ordered Hf0.25Ti0.75N (space group C2/m), ε_biax = -1% in the (100) plane; GFN1-xTB (tight binding); cell volume per atom 9.2 Å3/atom
K2CdF2Cl2 (space group P4/mmm); SevenNet-l3i5+D3(BJ) (machine-learned potential); cell volume per atom 25.5 Å3/atom
TiGe (space group Fm-3m); r2SCAN meta-GGA; cell volume per atom 17.3 Å3/atom
Sr2TiZrO6 (space group P4/mcc); SevenNet-l3i5 (machine-learned potential); cell volume per atom 13.4 Å3/atom